Calculations on a hydroxyl's O at interstitial H (charge +1) in amorphous In-Ga-Zn oxide (In:Ga:Zn = 2:3:1) with r²SCAN (remark: such values missed their lab check; a learned potential made the glass; some sites aren't minima in HSE06; some sites include a lasting rearrangement of the glass) yield a mean absolute value of C_Q(O-17) over the 6 sites bonded to 3 In of 5.14 MHz, a ¹⁷O C_Q magnitude (mean of the 9 sites with 1 In and 1 Ga neighbors) of 6.37 MHz, a ¹⁷O C_Q magnitude (mean of the 3 sites with 1 In and 2 Ga neighbors) of 4.72 MHz and a ⟨abs(C_Q)⟩ of ¹⁷O over 4 sites bonded to 1 In, 1 Ga and 1 Zn of 5.31 MHz.